Computed values

GGA-PBEsol gives a single Ti adatom on one layer of pseudomorphic Ti on Ta(110) (remark: functionals disagree on its spin; the added element's arrangement is assumed) a minimum adatom–Ti distance at the TS of the lowest-barrier hop of 2.47 Å, a Δz from the clean surface's topmost atom, at the saddle point of the hop with the lowest activation energy of 1.96 Å, a Bader charge in the transition state (TS) of the easiest hop of -0.13 e and an absolute Hirshfeld spin moment of the adatom at the saddle point of the easiest hop of 1.16 μ_B.

scalar-relativistic CCSD(T) gives a neutral Mg atom interacting with a neutral Sc atom in vacuum (zero of energy at infinitely separated atoms, lowest electronic state obtained) (remark: not checked against measurements) an E_int at R = 0.45 Å of 815.0 eV, an E_int at R = 0.5 Å of 597.5 eV, an E_int at R = 0.6 Å of 344.6 eV, an E_int at R = 0.7 Å of 217.4 eV, an E_int at R = 0.8 Å of 147.5 eV and an E_int at R = 0.9 Å of 103.7 eV.

rev-vdW-DF2 predicts that the reaction AlH3(N(CH3)3)* → AlH2(N(CH3)3)* + H* on Ir(111) precovered with 11.6 Al per nm² (surface cell area 1.03 nm²) (remark: this method missed its lab check on clean surfaces' barriers; the surface itself rearranges; the search may have missed a lower arrangement of the layer; no saddle, as the path falls straight to the products) has a highest energy on the proposed pathway, relative to the vapour-phase reactant of -1.38 eV.

r²SCAN predicts that a Zn atom (bonded to 4 O; 2.95 Å from the defect) at interstitial H (charge -1; as a hydroxyl; nearest metals Zn at 2.4 Å, Zn at 2.4 Å, Zn at 2.4 Å, Ga at 2.9 Å and Zn at 2.9 Å) in Ga-Zn-O in the amorphous phase (Ga:Zn at. ratio 1:5) (remark: not checked against measurements; a learned potential made the glass; metals trap two of the electrons, and in HSE06 such forms are almost never as stable as charge +1; without the cell's charged background, about 0.2 eV higher per unit of positive charge; with the core hole its sign may differ) has an initial-state Zn 1s core-level binding energy shift relative to the Zn average in the defect-free film of -0.09 eV and an initial-state Zn 1s core-level binding energy shift relative to the same atom in the defect-free structure of 0.15 eV.

HSE06 on r2SCAN geometries gives an O atom (bonded to 1 In, 1 Ga and 1 Zn; to 1 In, 1 Ga and 2 Zn without the defect; 3.69 Å from the defect) at interstitial H (charge -1; as a hydroxyl; nearest metals In at 2.5 Å, In at 2.6 Å, Zn at 2.6 Å, Zn at 2.8 Å and In at 2.9 Å) in amorphous oxide with a metal composition of In:Ga:Zn = 1:1:2 (remark: such values missed their lab check; a learned potential made the glass; metals trap two of the electrons, and in HSE06 such forms are almost never as stable as charge +1) a ¹⁷O NMR quadrupolar coupling parameter C_Q of 4.72 MHz.

rev-vdW-DF2 predicts that the reaction OH* → H* + O* on Ni/Si-terminated NiSi(010) (axes b < a < c) (remark: not checked against measurements) has a Δ_rE for separately adsorbed species of -0.49 eV.

HSE06 (relaxed in HSE06) gives O_i in a-Ga-Zn-O (Ga:Zn = 1:1) (at a site where it rests at charge 0 as a peroxide ion, with O bonded to Zn at 2.02 Å, Ga at 2.04 Å, Zn at 2.25 Å, and O bonded to Zn at 1.99 Å, Zn at 2.02 Å, Fermi level at the conduction band minimum, against ½O2) (remark: a learned potential made the glass; not checked against measurements, and a related check on crystals missed; one site in one model) a ΔE_f (charge 0) of 0.95 eV, a ΔE_f (charge -1) of -0.15 eV and a ΔE_f (charge -2) of -2.01 eV.

DLPNO-CCSD(T)/CBS//B3LYP-D4 plus ωB97M-V/SMD solvation predicts that the formation of SiF(OH)3 and GeH4 from HF and Si(OH)3(GeH3) in aqueous solution (pure water as a continuum only, non-dissociated solutes at 1 mol/L) (remark: checked against only a few measurements; the continuum hydrates HF too weakly) has a ΔG at 25 °C of -143.8 kJ mol⁻¹.

ωB97M-V/C-PCM//B3LYP-D4 with no outer waters gives the aqueous equilibrium [Cu(H2O)4]⁺ + C3H3N2⁻ ⇌ [Cu(C3H4N2)(OH)] + 3 H2O (ligand, in any protonation state: pyrazole) (remark: the same calculation in ωB97M-V/SMD missed its lab check) a binding constant expressed as log10 K at 25 °C of 17.1.

HSE06 ΔSCF on r2SCAN geometries predicts that an O atom (of a hydroxyl; neighbours Zn at 1.97 Å (which has 4 O), In at 2.11 Å (6 O); H at 0.984 Å; 0.98 Å from the defect) at interstitial H (charge +1; as a hydroxyl; nearest metals Zn at 2.5 Å, In at 2.7 Å, Zn at 2.8 Å, Ga at 3.0 Å and Zn at 3.0 Å) in amorphous In-Ga-Zn oxide (In:Ga:Zn = 1:3:2) (remark: a learned potential made the glass; without the cell's charged background, about 0.2 eV higher per unit of positive charge) has an O 1s chemical shift in binding energy, referenced to the average of all O sites in the defect-free film of 1.13 eV.

PBEsol on HSE06 geometries predicts that a vacancy of Si next to interstitial H in zinc-blende SiGe [F-43m] (an ordered alloy, charge -2, spin 1/2, about Cs symmetry, nucleus: Si with 4 Ge at 2.40 to 2.42 Å, 6.3 Å from the atom with the most spin, mean of 2 alike) (remark: the isotropic part lacks core polarization) has a Fermi-contact hyperfine coupling a for silicon-29 of -10.4 MHz and a b(²⁹Si) (A∥ = a + 2b) of -1.96 MHz.

ωB97M-V without VV10//ωB97X-D3(BJ) gives gaseous TeI2 (name: tellurium diiodide) a permanent dipole moment (PDM) of 0.80 D.

CCSD(T)//ωB97X-D3(BJ) gives the reaction CuCl(OH)(g) → CuCl(g) + OH(g) (remark: not checked against measurements) a BDE at 0 K of 2.48 eV.

r2SCAN+rVV10 predicts that Al(NMe2)3 adsorbed on bare Rh(111) (not dissociated, surface concentration 1.01E14 cm-2) has an adsorbate net charge from Bader analysis of 0.53 e and an adsorbate-induced work function change of -1.90 eV.

LAK on r2SCAN geometries predicts that an O atom (bonded to 2 In, 1 Ga and 1 Zn at 1.83 to 2.39 Å) in amorphous oxide with a metal composition of In:Ga:Zn = 2:2:1 (quenched, defect-free, sample ID 4) (remark: such values missed their lab check; a learned potential made the glass) has a ¹⁷O NMR quadrupolar coupling parameter C_Q of 4.19 MHz.

harmonic transition-state theory on r2SCAN+rVV10//rev-vdW-DF2 gives the dissociation of adsorbed CH2OH into adsorbed HCHO and H on the Co/Si-terminated CoSi2(110) surface (remark: the same calculation in rev-vdW-DF2 missed its lab check on barriers) a log10(k_f/s⁻¹) at 200 °C of 10.3, a log10(k_f/s⁻¹) at 300 °C of 10.8, a log10(k_f/s⁻¹) at 400 °C of 11.1 and a lg(k_rev/s⁻¹) at 300 °C, site-normalised, unit coverages of 2.8.

transition-state theory on optB88-vdW//r2SCAN+rVV10 (no better than guessing on published processes) gives the initial uptake of MoO2Br2 with no inhibitor on bare Mo(110) versus amorphous Si3N4 with 4.3 NH2 and 4.3 NH per nm² (P_prec = 10 Pa) (remark: r2SCAN+rVV10 missed its lab check on sticking probabilities; first steps on ideal surfaces, not a film's selectivity; one patch of a glass that a learned potential made; the slab has a lower form; this approach missed its lab check on selectivity; uptake on Mo(110) may be too high) a log10 of the Mo(110)/Si3N4 uptake rate ratio at 250 °C of 0.0, a log10 of the Mo(110)/Si3N4 uptake rate ratio at 400 °C of 0.0 and a log10 of the Mo(110)/Si3N4 uptake rate ratio at 550 °C of 0.1.

optB88-vdW//rev-vdW-DF2 predicts that the reaction CCO* → CO* + C* on Mo(321) (remark: not checked against measurements) has a Δ_rE for separately adsorbed species of 0.04 eV.

r²SCAN predicts that an O atom (bonded to 2 In and 1 Ga; 3.73 Å from the defect) at interstitial H (charge +1; as a hydroxyl; nearest metals Ga at 2.5 Å, In at 2.6 Å, In at 2.6 Å, In at 2.9 Å and In at 2.9 Å) in In-Ga-O in the amorphous phase (In:Ga at. ratio 1:2) (remark: not checked against measurements; a learned potential made the glass; includes a lasting rearrangement of the glass; without the cell's charged background, about 0.2 eV higher per unit of positive charge; with the core hole its sign may differ) has an initial-state O 1s core-level binding energy shift relative to the O average in the defect-free film of -0.23 eV and an initial-state O 1s core-level binding energy shift relative to the same atom in the defect-free structure of 0.11 eV.

DD-PBE0 on HSE06 geometries predicts that interstitial O neighboring interstitial O in alpha-alumina (charge +1, spin 1/2, about C1 symmetry, nucleus: Al with 5 O at 1.77 to 2.11 Å, 2.48 Å from the atom with the most spin) (remark: the sign means little, as η is near 1) has a ²⁷Al nuclear quadrupole coupling constant (NQCC) of -7.55 MHz.

transition-state theory on rev-vdW-DF2//r2SCAN+rVV10 gives the reaction [C5H13O2Si]* + Ru(tmm)(CO)3 → [C5H13O2Si]Ru(tmm)(CO)2* + CO (Ru(tmm)(CO)3 = tricarbonyl(trimethylenemethane)ruthenium) at a full inhibitor layer of trimethoxy(propyl)silane (bound by Si(nPr)(OMe)3 + H* → SiC5H13O2* + CH4O; 2.8 per nm²) on amorphous SiO2 with 4.1 OH per nm² (1.45 nm² cell, gas at 10 Pa) (remark: not checked against measurements; an unconfirmed saddle; one patch of a glass that a learned potential made; the slab has a lower form; with estimated vibrations) an Arrhenius activation energy for reaction from the adsorbed state (250 °C) of 1.71 eV, a log10 of the rate constant from the adsorbed state in s⁻¹ at 250 °C of -4.5, a log10(k_rev/s⁻¹) at 250 °C of 9.7 and a decadic logarithm of the reaction probability per incident molecule at 250 °C of -19.3.

HSE gives polar orthorhombic (Pca21) ZrO2 with Ca on 3.12% of the cation sites and Nb on 6.25% of the cation sites (stress-free, one quasi-random Zr29Nb2CaO64 cell, single domain, axis 1 the long one and 3 along the polarization as counted from fluorite) (remark: not checked against measurements) an elastic stiffness constant C11 of 326 GPa, an elastic stiffness constant C22 of 388 GPa, an elastic stiffness constant C33 of 383 GPa, an elastic stiffness constant C23 of 125 GPa, an elastic stiffness constant C13 of 91 GPa and an elastic stiffness constant C12 of 122 GPa.

GGA-PBEsol predicts that interstitial Al in Al3Cu2 [P-3m1, no. 164] (remark: not checked against measurements) has an E_f,eff (300 °C, stoichiometric composition) of 1.34 eV.

scalar-relativistic CCSD(T) gives a neutral Sn atom interacting with a neutral Pt atom in vacuum (zero of energy at infinitely separated atoms, lowest electronic state obtained) (remark: not checked against measurements; lacks spin-orbit coupling, which matters here) an E_int at R = 1.1 Å of 202.4 eV, an E_int at R = 1.2 Å of 130.7 eV, an E_int at R = 1.3 Å of 84.35 eV, an E_int at R = 1.4 Å of 53.18 eV, an E_int at R = 1.5 Å of 32.16 eV and an E_int at R = 1.6 Å of 18.46 eV.